DFT results

Ag2GaBO4 in I-4
functional: HSE03
remark: doubtful
mh* (harmonic average over directions): 2.898 m_0

Ni6PdCo5(010) surface in No. 65, 15.7 Å thin film
functional: r2SCAN
DOS within ~0.2 eV of EF: 0.878 states/eV per atom
highest spin moment of any atom: 2.157 μ_B

Ca6SeTe4S in No. 12
functional: HSE06
E_f: -1.94 eV atom⁻¹

Al2GaN3 in No. 119
functional: r2SCAN
atomic volume: 10.7 Å3/atom